DFT results

When Cl on O's site in geikielite (MgTiO3) (space group R-3) (in the growth that favours it most) is calculated with r2SCAN with HSE06 band edges (remark: further charges may be stable), the defect formation enthalpy with the Fermi energy at midgap is 0.68 eV.
When monoclinic HoVO3 (space group P21/c) is calculated with r2SCAN+U shifted to the HSE06 gap (remark: 4f levels left out), the direct optical absorption onset E_onset at 1 μm⁻¹ is 3.00 eV, the theoretical absorption onset relative to the band gap is 0.21 eV, the direct optical absorption onset E_onset at 10 μm⁻¹ is 3.09 eV, the optical absorption coefficient for vertical transitions at a wavelength of 589 nm is 0.00 per μm and the limiting efficiency of a 0.5-micrometre-thick solar cell based on the direct absorption spectrum is 4.1 %.
When n-type carriers in orthorhombic TaNiP2 (space group Pnma) is calculated with r2SCAN + SOC (remark: The undoped crystal's own electrons and holes change the coefficient by 10 μV/K or more up to 10²¹ per cm³ at 300 K, up to 10²¹ at 600 K and up to 10²¹ at 900 K, and the second set's often at heavier doping and lower temperature too. Those values, of which some even have their sign reversed, hang on the overlap, and on giving electrons and holes the same relaxation time. r2SCAN can close a real gap), the absolute Seebeck coefficient S(T = 600 K) at doping level N = 1e+18 cm⁻³ is 8 μV/K, the absolute Seebeck coefficient S(T = 600 K) at doping level N = 1e+19 cm⁻³ is 8 μV/K and the absolute Seebeck coefficient S(T = 600 K) at doping level N = 1e+20 cm⁻³ is 8 μV/K.
When substitutional Nb on the Hf site in cubic Ca6HfO8 (space group Fm-3m) is calculated with r2SCAN with HSE06 band edges, the 0–0 transition energy for hole capture starting from charge state 0 is 4.56 eV, the lattice reorganization energy λ (h⁺ capture, initial q = 0) is 1.17 eV, the average vibrational quantum for hole capture by a center of charge 0 is 68 meV, the free-to-bound emission peak (radiative hole capture, initial q = 0) is 3.39 eV and the luminescence band width at 300 K for capture of a hole by the defect with charge 0 is 0.71 eV.